Calculated properties

According to r2SCAN, cleavage on the (110) plane of NbAl3 [I4/mmm] (D022 structure, cut between atomic planes 1.35 Å apart, with Al outermost on one side and Nb and Al on the other) (remark: r2SCAN probably overstates the clean faces' magnetism) has a rigid separation energy (at a rigid opening of 0.15 Å) of 0.130 J/m², a rigid separation energy (at a rigid opening of 0.3 Å) of 0.448 J/m², a rigid separation energy (at a rigid opening of 0.45 Å) of 0.872 J/m², a rigid separation energy (at a rigid opening of 0.6 Å) of 1.342 J/m², a rigid separation energy (at a rigid opening of 0.65 Å) of 1.502 J/m² and a rigid separation energy (at a rigid opening of 0.8 Å) of 1.977 J/m².